DFT results

At the ωB97M-V/C-PCM//B3LYP-D4 level, H3PO4-mediated Si–N bond cleavage in the Si(NH2)F2-NHSiH3 cluster model of SiN_x in water (3 additional explicit H₂O, etchant at 1 mol L⁻¹, associative reaction path) (remark: this method missed its lab check) shows a relative Gibbs energy of the pre-reactive complex (25 °C, separated reactants as zero) of 26.1 kJ mol⁻¹, a Gibbs free energy of the first intermediate (adduct) relative to the separated reactants at 25 °C of -30.2 kJ mol⁻¹, a ΔG_TS2 relative to the free reactants (Si-O bond forming, T = 25 °C) of -0.4 kJ mol⁻¹, a ΔG of the second intermediate vs. separated reactants (adduct, 25 °C) of -16.8 kJ mol⁻¹, a Gibbs free energy of the third intermediate (adduct) relative to the separated reactants at 25 °C of -38.7 kJ mol⁻¹ and a ΔG for forming the fourth intermediate, an adduct, from the isolated reactants at 25 °C of -68.1 kJ mol⁻¹.
According to ωB97M-V/SMD//B3LYP-D4, aqueous-phase B–O hydrolysis of the borosilicate glass model B(OH)F–OSi(OH)3 with H3O⁺ as the acid (3 additional explicit H₂O, etchant at 1 mol L⁻¹, associative reaction path) (remark: this method missed its lab check; probably too high, as the hydronium must stay beside the bond) has a relative Gibbs energy of the pre-reactive complex (25 °C, separated reactants as zero) of 27.7 kJ mol⁻¹, a Gibbs free energy of the first transition state (B-O bond formation) relative to the separated reactants at 25 °C of 46.5 kJ mol⁻¹, a Gibbs free energy of the first intermediate (adduct) relative to the separated reactants at 25 °C of 31.3 kJ mol⁻¹, a free energy at 25 °C of the second activated complex (2 hydrogen transfers) relative to the sum of the individual reactant free energies of 51.1 kJ mol⁻¹, a ΔG of the second intermediate vs. separated reactants (adduct, 25 °C) of 48.3 kJ mol⁻¹ and a G(TS3, B-O breaking) − ΣG(isolated reactants) at 25 °C of 58.6 kJ mol⁻¹.
At the LC-ωPBE-D3(BJ)/SMD//B3LYP-D4 level, the breaking of the Y-O bond in a cluster model of Y2O3, YF2(H2O)-OY(OH)2(H2O), by aqueous H2O2 along a pathway that preserves the latter's O-O bond (3 additional explicit waters, etchant concentration 1 mol/L, via initial coordination of the entering group to the metal) (remark: this method missed its lab check; includes the metal's uptake of water; the metal may hold too few waters; forms with a further bridge, which can be much lower, were left out) shows a relative Gibbs energy of the pre-reactive complex (25 °C, separated reactants as zero) of -50.7 kJ mol⁻¹, a Gibbs free energy of the first transition state (Y-O bond formation and H transfer) relative to the separated reactants at 25 °C of -40.0 kJ mol⁻¹, an intermediate free energy referenced to the free reactants (bond not yet broken, entering group other than water bonded to the metal, 25 °C) of -81.1 kJ mol⁻¹, a Gibbs energy of the second transition state relative to the separated reactants (Y-O forms and Y-O breaks, 25 °C) of -44.1 kJ/mol and a ΔG of the product complex vs. separated reactants (25 °C) of -43.0 kJ mol⁻¹.
According to ωB97M-V/C-PCM//B3LYP-D4, the aqueous In–As oxidation reaction between Cl2 and the In(OH)2(H2O)–AsH2 molecular cluster model of InAs (3 more waters included explicitly, 1 mol dm⁻³ etchant, oxidation proceeds stepwise) (remark: this method missed its lab check; includes the metal's uptake of water; the metal may hold too few waters) has a relative Gibbs energy of the pre-reactive complex (25 °C, separated reactants as zero) of -8.1 kJ mol⁻¹, a Gibbs energy of the first transition state relative to the separated reactants (In-Cl forms, As-Cl forms and Cl-Cl breaks, 25 °C) of 26.6 kJ/mol, a Gibbs energy of the intermediate relative to the separated reactants (with the bond whole and a new group other than water on the metal after the oxidant has split, 25 °C) of -243.5 kJ/mol, a relative Gibbs energy of TS2 at 25 °C (In-As cleavage and 3 H transfers, separated reactants set to zero) of -225.6 kJ mol⁻¹ and a ΔG of the product complex vs. separated reactants (25 °C) of -326.4 kJ mol⁻¹.